We ran DFT (r2SCAN) on intermetallic LuZrBi in I4/mmm and found that its net spin moment is 0.00 μ_B/atom.
We ran r2SCAN+rVV10 on HgMn2Te2 (mercury manganese telluride) in I4/mmm and found that its computed minimum direct band gap is 1.61 eV.